Simulation summary

crystal & space group & method & reflectance (λ = 450 nm) [%] & reflectance (λ = 550 nm) [%] & reflectance (λ = 633 nm) [%] & reflectance (λ = 650 nm) [%] \\
\hline
Sr$_{2}$Rh$_{3}$PdGa$_{4}$ & P-4m2, #115 & r²SCAN & 56 & 59 & 63 & 64 \\
CaY$_{3}$ & P-6m2, #187 & r²SCAN & 59 & 53 & 55 & 55 \\
Bi$_{2}$InTe$_{4}$ & R-3m, #166 & r²SCAN+rVV10 & 65 & 54 & 53 & 53 \\
YTh$_{3}$P$_{4}$ & Pm-3m, #221 & r²SCAN & 30 & 24 & 19 & 17 \\